First-principles data

compound	system	functional	remark	relative energy E_rel (bulk P42/mnm rutile = 0) [meV per cation]	energy of the parent bulk crystal relative to bulk rutile (P42/mnm) [meV per cation]
a free-standing (100) film of 8 cation layers cut from anatase (I41/amd) TiO2	bare	one-shot HSE06 on r2SCAN+rVV10 orbitals and geometries	not checked against measurements; these methods wrongly put other TiO2 phases below rutile	102.6	-90.5